DFT results

PtVO2 (Cmc21)
functional: r2SCAN+U
density: 9.85 g/cc
energy relative to the most stable decomposition products: 76 meV atom⁻¹
electronic DOS g(EF): 0.48 per eV per atom

NbCuSiSb (P1)
functional: r2SCAN+rVV10
density: 6.89 g/cc
energy relative to the most stable decomposition products: 72 meV atom⁻¹
cohesive energy: 4.96 eV/atom
electronic DOS g(EF): 0.28 per eV per atom

Au2SnMoS6 (P1)
functional: r2SCAN+rVV10
density: 5.99 g/cc
energy relative to the most stable decomposition products: 39 meV atom⁻¹
cohesive energy: 4.01 eV/atom

Ca2UO5 (P21/c)
functional: DFT (r2SCAN)
density: 5.67 g/cc
cohesive energy: 6.40 eV/atom
expt.: density = 5.55 g/cm³ (294.65 K)

Zr5B4 (P-6m2)
functional: DFT (r2SCAN)
density: 6.31 g/cc
energy relative to the most stable decomposition products: 9 meV atom⁻¹
cohesive energy: 6.61 eV/atom
electronic DOS g(EF): 0.33 per eV per atom

Zn2HfO4 (P4122)
functional: DFT (r2SCAN)
density: 7.56 g/cc
energy relative to the most stable decomposition products: 77 meV atom⁻¹
cohesive energy: 5.44 eV/atom

NiBSb2 (P2/m)
functional: r2SCAN+rVV10
density: 7.27 g/cc
energy relative to the most stable decomposition products: 162 meV atom⁻¹
cohesive energy: 4.19 eV/atom
electronic DOS g(EF): 0.32 per eV per atom

Sn2WO7 (P-1)
functional: r2SCAN+rVV10
density: 7.52 g/cc
energy relative to the most stable decomposition products: 32 meV atom⁻¹
cohesive energy: 5.60 eV/atom

Mo5N6 (P63/mcm)
functional: r2SCAN+rVV10
density: 8.21 g/cc
cohesive energy: 5.88 eV/atom
electronic DOS g(EF): 0.053 per eV per atom

Mn2GeTaSe6 (R-3m)
functional: r2SCAN+rVV10
density: 6.35 g/cc
energy relative to the most stable decomposition products: 159 meV atom⁻¹
cohesive energy: 4.14 eV/atom
electronic DOS g(EF): 0.40 per eV per atom

Sc(IO3)(SeO4) (P3)
functional: DFT (r2SCAN)
density: 3.68 g/cc
energy relative to the most stable decomposition products: 21 meV atom⁻¹
cohesive energy: 4.12 eV/atom

Y5N4 (R-3m)
functional: DFT (r2SCAN)
density: 5.54 g/cc
energy relative to the most stable decomposition products: 9 meV atom⁻¹
cohesive energy: 6.15 eV/atom
electronic DOS g(EF): 0.17 per eV per atom